First-principles data

Formula & System & Functional & r(Hf-O), bond formed, in the product geometry [Å] \\
\hline
α-cristobalite SiO2(101) with 4.9 single silanols per nm² & reaction O-Hf(C5H5)(NMe2)2* + H2O → O-Hf(NMe2)2(OH)* + CpH (co-reactant's ligand exchange; following O-H* + HfCp(NMe2)3 → O-Hf(C5H5)(NMe2)2* + HNMe2; the grafted Hf is bonded to one O of the surface), 1.63 nm² cell & r²SCAN+rVV10 & 1.96 \\